Simulation summary

glassy GeS2, reaction Ge-S + HBr → Ge-Br + H-S of one molecule with one Ge-S bond, for one 2.35 Å Ge–S bond chosen for its low-energy transition state, attacked Ge coordinated by 2 S, leaving S by 2 Ge, Ge–S–Ge angle 83°; r2SCAN+rVV10 (remark: a learned potential made the glass); computed gap of the cell at Γ (before the molecule comes) 1.96 eV; computed gap of the cell at Γ (with the molecule beside it, before it reacts) 1.91 eV; computed gap of the cell at Γ (at the transition state) 1.89 eV; computed gap of the cell at Γ (in the product) 2.00 eV